compound; space group; system; method; remark; result
InS; Pnnm; -; TASK; -; hole eff. mass (directional harmonic avg.) 0.788 m_e
HfSSe; C2/m; -; mBEEF; -; hole eff. mass (directional harmonic avg.) 0.316 m_e
CaGe3Te4; Pm; -; revTPSS; -; "hole eff. mass (directional harmonic avg.) 0.146 m_e; median energy of optical transitions 1.985 eV"
Ga2Al4AsSb5; Pmm2; -; r2SCAN meta-GGA; -; "hole eff. mass (directional harmonic avg.) 0.172 m_e; G_Hill 34.90 GPa; Hill-averaged Young's modulus 87.12 GPa; ν_H 0.248; empirical-model Hv 5.269 GPa"
ytterbium oxysulfide; P-3m1; at 12 GPa; GGA-PBEsol; 4f levels left out; hole eff. mass (directional harmonic avg.) 0.848 m_e
C6H4BCl3N2Se; C2/m; -; r2SCAN+D3(BJ); doubtful; hole eff. mass (directional harmonic avg.) 2.425 m_e
Ca2ZnO3; P-3m1; -; GGA-PBEsol; -; "hole eff. mass (directional harmonic avg.) 0.879 m_e; G_Hill 47.72 GPa; Hill-averaged Young's modulus 127.9 GPa; elastic stiffness coefficient c11 208.6 GPa; elastic stiffness coefficient c12 114.9 GPa"
ordered RbTe0.75Se0.25; Pm; -3% biaxial strain in the (001) plane; rMS-RPBEl; -; hole eff. mass (directional harmonic avg.) 0.694 m_e
ScSb3Se4Te2; -; freestanding sheet, +3% uniaxial strain in its plane, at right angles to a shortest lattice vector; GGA-PBEsol; -; "hole eff. mass (directional harmonic avg.) 0.487 m_e; elastic strain energy 4.647 meV atom⁻¹; uniaxial stress as force per unit width (positive for tension) 1.759 N/m"
Cd2BeS2Se; Imm2; -; r2SCAN meta-GGA; -; hole eff. mass (directional harmonic avg.) 0.381 m_e
Ba3Ga3Si2SbO14; P321; -; GGA-PBEsol; doubtful: two programs disagree under PBEsol; hole eff. mass (directional harmonic avg.) 6.728 m_e
C18H4Cl4As4S4; P-1; +3% uniaxial strain along [001], other dimensions held; r2SCAN+D3(BJ); doubtful; hole eff. mass (directional harmonic avg.) 2.946 m_e
Hg2Mg6S7Se; P3m1; -; GGA-PBEsol; -; hole eff. mass (directional harmonic avg.) 0.460 m_e
NbSeSH; R3m; -3% uniaxial strain along [11-20]; DFT-LDA; -; hole eff. mass (directional harmonic avg.) 0.751 m_e
SbAsTe3; P21/m; -; r2SCAN meta-GGA; -; hole eff. mass (directional harmonic avg.) 0.502 m_e
C4H5N3O2; P1; -2% uniaxial strain along [010]; SOGGA; -; hole eff. mass (directional harmonic avg.) 1.671 m_e